Calculated properties

rhombohedral Bi2TeCl [R-3m] by r2SCAN+rVV10 => density 7.06 g/cm³, energy above competing phases 23 meV/atom, cohesive energy 2.74 eV/atom, states at Fermi level 0.05 per eV per atom
tetragonal Li2SbBr4 [I4/mmm] by r2SCAN+rVV10 => volume 26.4 Å³/atom
monoclinic PbPd(CN)4 [P2/c] by DFT-HSE06 => calculated band gap 3.48 eV
hexagonal Zr6PtSb2 [P-62m] by DFT-r2SCAN => formation energy -0.82 eV/atom
trigonal RbSeO2F [P3_1] by at 0 K, r2SCAN => largest clamped Pockels coefficient r 7.45 pm/V, clamped n³r in the best direction 32.5 pm/V, largest clamped n³r over the permittivity along the field 4.49 pm/V
GaAlSe2 [R3m] by r2SCAN+rVV10, averaged at 300 K => mean hole mass 0.46 mₑ
rhombohedral TlBa2TeO6 [R-3] by DFT-r2SCAN => calculated band gap 0.00 eV
orthorhombic PbZn2PI3 [Amm2] by r2SCAN+rVV10 => density 5.23 g/cm³, energy above competing phases 123 meV/atom, cohesive energy 2.49 eV/atom